Calculated properties

RPBE//rev-vdW-DF2 run on reaction Mo(PhEt)* + O* → Mo* + cyclo[C(CH2CH3)(O)CHCHCHCHCH]* on Mo(110), PhEt: ethylbenzene (remark: the saddle is only one stage's, and another may be higher; the barrier may be far too high, as the path may not begin at the reactant's lowest pose; DFT didn't follow the whole path) finished: ΔE‡ from the separately adsorbed reactants = 2.90 eV
DFT (r2SCAN) run on InGaZnO4 in a low-density amorphous state at 5.53 g/cm³, In atom (with a share of the trapped electrons; neighbours O at 2.16, 2.23, 2.28 and 2.42 Å; nearest metal In at 2.86 Å; 3.99 Å from the defect) at interstitial H (charge -1; as a hydroxyl; nearest metals Zn at 2.5 Å, Zn at 2.5 Å, In at 2.6 Å, Ga at 2.7 Å and Ga at 2.9 Å) (remark: such values missed their lab check, which had only other elements; a learned potential made the glass; metals trap two of the electrons, and in HSE06 such forms are almost never as stable as charge +1; the sign means little, as η is near 1) finished: ¹¹⁵In quadrupolar coupling constant C_Q = 230 MHz, asymmetry parameter of the nuclear quadrupole interaction = 0.92
harmonic transition-state theory on RPBE//rev-vdW-DF2 run on reaction AlH3(N(CH3)3)* → AlH2(N(CH3)3)* + H* on Al/Ni-terminated NiAl(110) precovered with 1.8 (Cp) per nm², 1.64 nm² cell (remark: may be too fast, as any rise to the separated fragments isn't counted) finished: log10 of the rate constant of the forward reaction in s⁻¹ at 200 °C = 11.8, log10 of the rate constant of the forward reaction in s⁻¹ at 300 °C = 12.0, log10 of the rate constant of the forward reaction in s⁻¹ at 400 °C = 12.2, log10 of the reactive sticking coefficient at 300 °C, neglecting site blocking by the layer = 0.0
ωB97M-V//r²SCAN+rVV10 run on Co(MeCp)2 adsorbed on α-cristobalite SiO2(101) with 4.9 single silanols per nm², coverage 0.61 per nm², intact (remark: the same calculation in r2SCAN+rVV10 missed its lab check) finished: electronic adsorption energy ΔE_ads, exothermic negative = -0.83 eV
ωB97M-V//ωB97X-D3(BJ) run on gaseous IrBr4, name: iridium tetrabromide (remark: not checked against measurements; a ground state's spin is unsure; spin-contaminated) finished: vertical ionization energy = 9.19 eV, EA (vertical) = 3.50 eV
rev-vdW-DF2//r²SCAN+rVV10 run on AlCl3 on clean monoclinic HfO2(-111), coverage 0.76 per nm², intact (remark: not checked against measurements) finished: binding energy relative to ½ Al2Cl6 (negative = more stable than ½ Al2Cl6) = -2.52 eV
transition-state theory on r²SCAN+rVV10 run on Si0.5Ge0.5(100)-(2×1) slab with every dimer atom bonded to a single F, etch step (*Ge)2GeF2 → the surface without it + GeF2(g) (GeF2 leaving; once the site has reacted with 1 F2), 1.22 nm² cell (remark: this method missed its lab check on barriers; one random arrangement of the alloy; the products lie above the transition state) finished: log10 of the rate constant for crossing the barrier (in s⁻¹) at 25 °C = -11.6, log10 of the rate constant for crossing the barrier (in s⁻¹) at 250 °C = -0.4, log10 of the rate constant for crossing the barrier (in s⁻¹) at 600 °C = 5.5
B2GP-PLYP-D3(BJ)//ωB97X-D3(BJ) run on the gas-phase ion-pair formation e⁻ + TaO2I → TaO2⁺ + I⁻ + e⁻ (remark: not checked against measurements) finished: thermochemical threshold at 0 K = 8.94 eV
PBE0-D3(BJ)//ωB97X-D3(BJ) run on the gas-phase dissociative electron attachment e⁻ + PH(CF3) → PH + CF3⁻ (remark: not checked against measurements) finished: thermochemical threshold at 0 K = 1.25 eV
B3LYP-D4/C-PCM run on second transition state in the aqueous cleavage of the Si-Si bond of Si(OH)3-SiH3 (a cluster model of silicon) by HF2⁻, 4 further explicit waters, etchant at 1 mol/L, associative path; at this point: Si-Si breaks and 3 H transfers finished: Si–Si_LG distance (LG: leaving group) = 3.452 Å, magnitude of the imaginary wavenumber = 56 cm⁻¹
rev-vdW-DF2 run on decomposition of adsorbed Al(acac) to adsorbed Al and adsorbed acac on the (111) surface of copper, acac: acetylacetonate finished: aluminum-oxygen distance in the activated complex (bond being broken) = 3.03 Å, ν_imag of the transition state (magnitude, slab frozen) = 13 cm⁻¹, net Bader charge of the adsorbate at the transition state = 0.04 e, zero-point vibrational energy correction to the forward reaction barrier = -0.06 eV
r²SCAN+rVV10//rev-vdW-DF2 run on the reaction H2O* → OH* + H* on Ru(0001) precovered with 11.8 O per nm², 1.02 nm² cell (remark: the same calculation in rev-vdW-DF2 missed its lab check on clean surfaces' barriers; the layer rearranges into a higher form than its reference, and a lower one may exist) finished: activation barrier relative to the adsorbed reactant = 1.21 eV
ωB97M-V//ωB97X-D3(BJ) run on gas-phase EI fragmentation pathway PtOCl + e⁻ → PtO + Cl⁺ + 2e⁻ (remark: not checked against measurements; a ground state's spin is unsure; spin-contaminated) finished: thermochemical threshold at 0 K = 16.32 eV
HISS + one-dimensional multiphonon theory with HSE06 coupling run on diamond cubic elemental silicon (Fd-3m, cubic), Ag_Si, net spin 2 μB at charge +1 and 1 μB at charge 0 (remark: the spin is unsure; from an extrapolated curve; such values missed their lab check badly, and real capture can be far faster) finished: direct MPE hole capture cross section at 300 K (initial charge 0) = 1.1e-16 cm²
CCSD(T) with measured sublimation enthalpies and rev-vdW-DF2's formation energy of the solid run on reaction 3 Pt(MeCp)(CH3)3(g) + SiHCl3(g) → Pt3Si(s) + 3 cyclo[C(CH2)CHCHCHCH](g) + 2 C2H4(g) + 5 CH4(g) + 3 HCl(g) finished: enthalpy change of the reaction at 298 K = -1.84 eV
scalar-relativistic LDA run on two-atom system of uncharged N and S in free space, lowest electronic state found, relative to the separate atoms (remark: not checked against measurements) finished: energy relative to the separated atoms at R = 0.1 Å = 8455.8 eV, energy relative to the separated atoms at R = 0.125 Å = 5942.4 eV, energy relative to the separated atoms at R = 0.15 Å = 4398.9 eV, energy relative to the separated atoms at R = 0.2 Å = 2653.9 eV, energy relative to the separated atoms at R = 0.25 Å = 1706.9 eV, energy relative to the separated atoms at R = 0.3 Å = 1136.5 eV